Calculated properties

MgGeO3 (magnesium metagermanate) (Pmma, No. 51); HSE06+BSE; lowest direct exciton binding energy 0.641 eV; optical gap (lowest bright exciton) 3.495 eV; n(589 nm) with excitonic effects 1.872; vs measured: MgGeO3 (phase not stated): refractive index = 1.741 (at 589 nm, least principal value)